Computed values

- O vacancy with 2 N in place of 2 O beside it near the interface of amorphous HfO2 on monolayer WSe2, in the amorphous HfO2, 2.0 Å away from interface 1: HSE06+D3(BJ) (remark: one site in one model; the defect moves or rebonds away from this site; includes a wider rearrangement of the stack; a lower structure may be missing; not checked against measurements) passivation reaction energy (negative if exothermic) exchanging atoms with N2 molecules and O2 molecules (Fermi level at mid-gap of monolayer WSe2) 7.35 eV